Simulation summary

| crystal | symmetry | case | theory | remark | result |
|---|---|---|---|---|---|
| AlIn3As2Sb2 | Fmm2, no. 42 | neutral As-site vacancy (V_As), 32-atom cell, from the pure elements | hybrid DFT (HSE06) | doubtful: it includes the strain energy of another functional's geometry | formation energy E_f 3.03 eV |
| SnFe3Hf2 | P63/mmc, no. 194 | (10-10) slab, 8.8 Å film | DFT (r2SCAN) | - | electronic density of states near the Fermi level (within about 0.2 eV) 0.614 states/eV per atom; degree of spin polarisation around EF -3.81 %; highest spin moment of any atom 2.833 μB |
| chromium diarsenide | C2/m, no. 12 | - | hybrid DFT (HSE06) | - | electronic density of states near the Fermi level (within about 0.2 eV) 0.144 states/eV per atom |
| NiCs2Cl5 | I4mm, no. 107 | (100) slab, 7.2 Å film | hybrid DFT (HSE06) | - | highest spin moment of any atom 0.983 μB |
| Ga2PtCa | Cmcm, no. 63 | (010) slab, 10.1 Å film | WC | - | electron work function 2.28 eV |
| SrAg2GaSi | - | (100) film, about 9 Å thick (on the ordered crystal's own axes) | DFT (r2SCAN) | - | electron work function 3.50 eV |
| PbAg2Br4 | C2/m, no. 12 | (110) slab, 12.7 Å film | SG4 | - | E_vac − E_VBM 6.00 eV |
| Al8Mo3 | C2/m, no. 12 | Mn substitutional on Mo (Mn_Mo) (12-fold site), 1 in 9 | r²SCAN+rVV10 | - | electronic density of states near the Fermi level (within about 0.4 eV) 0.250 states/eV per atom; degree of spin polarisation around EF -6.68 %; total spin magnetic moment of the cell 2.342 μB; highest spin moment of any atom 2.667 μB |
| huanzalaite (magnesium tungsten oxide) | - | Br substitutional on O (Br_O) (next to 1 W), 1 in 16 | MS0 | doubtful: it includes the strain energy of another functional's geometry | energy of substitution 5.20 eV |
| YLa5As6 | C2/m, no. 12 | (010) slab, 19.3 Å film | vdW-DF3-opt1 | doubtful: it includes the strain energy of another functional's geometry | surface energy 1.30 J/m² |
| PdNi2Al3 | P4/mmm | (110) surface, 10.3 Å film | vdW-DF-cx | - | electronic density of states near the Fermi level (within about 0.2 eV) 0.441 states/eV per atom |
| SnInPt2Ba | P21/m, no. 11 | (010) slab, 7.0 Å film | r²SCAN+SOC | - | electronic density of states near the Fermi level (within about 0.2 eV) 0.515 states/eV per atom |
| VPt2S3Se3 | Cm | sheet, 1 layer | rev-vdW-DF2 | doubtful: the smearing may have much effect on the result | highest spin moment of any atom 1.073 μB |
| Sc2PAs | P4/mmm | neutral H interstitial, 32-atom cell, from the pure elements | hybrid DFT (HSE06) | doubtful: it includes the strain energy of another functional's geometry | formation energy E_f 0.82 eV |
| Ra2AuO3 | Immm | (001) surface, 6.7 Å film | r²SCAN+SOC | - | electronic density of states near the Fermi level (within about 0.2 eV) 0.069 states/eV per atom |
| ScCoIn5 | P4/mmm | Fe substituting for Co, 1 in 4 | DFT (PBEsol) | - | energy of substitution 0.52 eV |
| NbTaMo2As6 | Cm, no. 8 | - | DFT (r2SCAN) | - | crystallographic density Dx 8.230 g/cm3; average distance from each atom to its closest neighbor 2.526 Å; unit-cell parameter a 13.92 Å; lattice constant b 3.308 Å; lattice parameter c 10.03 Å; β angle of the conventional unit cell 126.9 ° |
| Cu2NiIr | P4mm, no. 99 | (110) slab, 5.5 Å film | MGGAC | - | electronic density of states near the Fermi level (within about 0.2 eV) 1.080 states/eV per atom |
| NbLiTe2 | P63/mmc, no. 194 | Ti substitutional on Nb (Ti_Nb), 1 in 8 | PBEsol+U | doubtful | total spin magnetic moment of the cell 0.152 μB; highest spin moment of any atom 0.045 μB |
| CaScSe2 | P4/nmm | neutral Se vacancy (next to 5 Ca and 1 Sc), 32-atom cell, from the pure elements | PET-OMAD-S (machine-learned potential) | - | formation energy E_f 4.24 eV |
| GaAu2Mg | P63/mmc, no. 194 | (10-10) slab, 11.4 Å film | DFT (r2SCAN) | - | average distance from each atom to its closest neighbor 2.639 Å; extent of the slab's atomic coordinates along the surface normal 9.872 Å; shortest interatomic distance 2.542 Å |
| Ni3Ir2 | R-3m, no. 166 | - | PET-OMat-S (machine-learned potential) | - | C44 108.9 GPa; Poisson's ratio (Voigt–Reuss–Hill average) 0.287; longitudinal wave speed cL in a polycrystal 5.217 km s⁻¹; polycrystalline transverse sound velocity 2.850 km s⁻¹; θD from elastic constants 406.8 K |
| Cu2Ti3Hf | P4mm, no. 99 | - | DFT (r2SCAN) | - | calculated VBM–CBM gap 0.00 eV |
| LaHS2 | P21/m, no. 11 | (100) slab, 15.6 Å film | optB88-vdW | - | surface energy 0.72 J/m² |